scalar-relativistic LDA run on Sc–Tl pair (neutral atoms, isolated), lowest potential curve found, separated-atom asymptote set to zero (remark: not checked against measurements) finished: energy relative to the separated atoms at R = 0.3 Å = 9590.6 eV, energy relative to the separated atoms at R = 0.35 Å = 6435.2 eV, energy relative to the separated atoms at R = 0.4 Å = 4424.7 eV, energy relative to the separated atoms at R = 0.45 Å = 3126.3 eV, energy relative to the separated atoms at R = 0.5 Å = 2274.9 eV, energy relative to the separated atoms at R = 0.6 Å = 1280.8 eV
r²SCAN + a Boltzmann size-effect model run on AlB2-type VB2, single-crystalline, (10-10) top surface, in-plane current with I ⟂ [-12-10], specularity parameter p = 0 at all surfaces (remark: not checked against measurements; its bulk resistivity comes from a calculation that missed its lab check) finished: ρ(295 K) of a square wire, w = h = 5 nm = 18.1 μΩ-cm, ρ(295 K) of a square wire, w = h = 10 nm = 12.1 μΩ-cm, ρ(295 K) of a square wire, w = h = 20 nm = 9.11 μΩ-cm
ωB97X-D3(BJ) run on gaseous AuMe(PMe3)⁺, doublet, cation of: methyl(trimethylphosphine)gold finished: zero-point energy correction = 4.035 eV
harmonic transition-state theory on r²SCAN+rVV10//rev-vdW-DF2 run on dissociation of Al(CH3CH(CH2)CH3)(Me-amd)* into Al(Me-amd)* and CH3CH(CH2)CH3* on Al/Sc-terminated Al3Sc(111), Me-amd: N,N'-dimethylacetamidinate (remark: the same calculation in rev-vdW-DF2 missed its lab check on barriers) finished: log₁₀ of the forward rate constant kf (s⁻¹) at 200 °C = 1.6, log₁₀ of the forward rate constant kf (s⁻¹) at 300 °C = 3.8, log₁₀ of the forward rate constant kf (s⁻¹) at 400 °C = 5.4, log10 of the reverse rate constant in s⁻¹ at 300 °C, per site at unit coverages = 7.5
GGA-PBEsol run on polar Pca2₁ HfO2 with cation-site fractions of 6.25% Gd and 6.25% Ta, σ = 0, Hf28Gd2Ta2O64 SQS (one configuration), monodomain, direction 1 = longest axis, direction 3 = +P defined from the fluorite structure (remark: not checked against measurements) finished: stiffness coefficient C44 = 88 GPa, stiffness coefficient C55 = 88 GPa, stiffness coefficient C66 = 128 GPa
GGA-PBEsol run on P_Co substitutional defect at the coincidence-site interface of B20-type CoSi(001) and Ti-terminated TiN(111), one solute per 1.15 nm² of interface, lattice-matched at 6:15 surface cells with a 0° twist, mismatch strain of 1.5% and -2.4% taken up by TiN (remark: not checked against measurements; an idealized interface, with no sites tried inside the TiN; the interface was relaxed in a higher electronic state; the solute relaxes over 1 Å off that site) finished: segregation energy at the most stable site, relative to a substitutional site in bulk CoSi (negative = favorable segregation) = -3.31 eV
PBE0-D3(BJ)//ωB97X-D3(BJ) run on reaction CH2(g) + e⁻ → CH(g) + H⁻(g) (remark: not checked against measurements) finished: 0 K thermochemical threshold energy = 3.92 eV
r²SCAN+rVV10 run on silicon (100) surface in the 2×1 reconstruction with one hydrogen atom at each end of every dimer, etch step (*Si)SiBr3 → *SiBr + SiBr2(g) (SiBr2 leaving; once the site has reacted with 2 HBr), simulation cell of 1.18 nm² (remark: its k-points omit Γ, so the gap may be too wide; may include the relief of strain in an etched pit) finished: position of the slab's highest occupied electronic level after the step and loss of any gaseous product (vacuum level set to zero) = -5.41 eV, lowest unoccupied energy level of the slab relative to vacuum after the reaction step and removal of any gaseous product = -3.56 eV
r²SCAN+rVV10 run on Tb-doped m-Hf0.5Zr0.5O2 (P21/c), 12.5 cat% Tb, with 3.12% compensating O vacancies, zero pressure, one Hf14Zr14Tb4O62 SQS (remark: not checked against measurements) finished: smallest pseudocubic lattice constant = 5.162 angstrom, intermediate pseudocubic lattice parameter = 5.227 angstrom, largest pseudocubic lattice parameter = 5.313 angstrom
r²SCAN-D4//ωB97X-D3(BJ) run on the gas-phase dissociation GeF4(SMe2) → GeF4 + Me2S (remark: not checked against measurements) finished: bond dissociation energy D_0 = 0.59 eV
r²SCAN ΔSCF on r²SCAN+rVV10 geometries run on bare NiAl(110), surface Al atom (bonded to 6 Ni and 3 Al, and to O of the adsorbate; 0.1 Å above the adsorbate-free surface's top heavy atom) beside reacted W(CO)6 (split into C5O5W (on Al and Ni) and CO (on Ni)), coverage 1.08 per nm² (remark: its lab check passed, but had no case like this; its calibration, in a metal, may not carry over; other products may be lower) finished: Fermi-referenced Al 2p3/2 XPS binding energy calibrated to a single measured peak = 72.94 eV
transition-state theory on r²SCAN+rVV10 with PBEsol's prefactor run on isolated Mo adatom on a pseudomorphic Ru monolayer on Rh(111) (remark: not checked against measurements; the program warned about an electronic state; the slab's magnetism may be an artefact; the added element's arrangement is assumed) finished: jump rate per path along the easiest diffusion direction at 25 °C = 9500 s⁻¹, jump rate per path along the easiest diffusion direction at 100 °C = 470000 s⁻¹, jump rate per path along the easiest diffusion direction at 250 °C = 4.1e+07 s⁻¹, jump rate per path along the easiest diffusion direction at 400 °C = 4.8e+08 s⁻¹
ωB97M-V//ωB97X-D3(BJ) run on gaseous ZrF4(thf), name: tetrafluoro(tetrahydrofuran)zirconium (remark: the ion is at best metastable) finished: Zr 4d contribution to the orbital occupied by the extra electron at the optimized anion geometry = 61 %, Zr 5s contribution to the orbital occupied by the extra electron at the optimized anion geometry = 25 %, F 2p contribution to the orbital occupied by the extra electron at the optimized anion geometry = 6 %, contribution from outside the free atoms' occupied shells to the extra electron's orbital in the optimised anion = 6 %, RMS orbital radius of the additional electron in the relaxed negative ion = 1.8 angstrom
RPBE//rev-vdW-DF2 run on SiH3Cl adsorbed on Si-terminated NiSi2(111) precovered with 3.3 (EtCp) per nm², in-plane cell area 1.54 nm² (remark: the same calculation in rev-vdW-DF2 missed its lab check on clean surfaces; the layer has a lower arrangement that the search missed; the search may have missed a lower arrangement of the layer) finished: adsorption energy E_ads (negative = bound) = 0.16 eV
r²SCAN-D4//ωB97X-D3(BJ) run on the gas-phase dissociative electron attachment e⁻ + MoO(NMe2) → Mo(NMe2) + O⁻ (remark: not checked against measurements) finished: 0 K thermochemical threshold energy = 5.29 eV
rev-vdW-DF2//r²SCAN+rVV10 run on Mo(110) with its terrace covered by 0.9 Br per nm², etch step *Mo + *Br → MoBr(g) (the Mo is an adatom, and takes Br from the terrace), surface area of 1.12 nm² per cell (remark: not checked against measurements) finished: ΔEr for forming the adsorbed products, before they desorb = 0.45 eV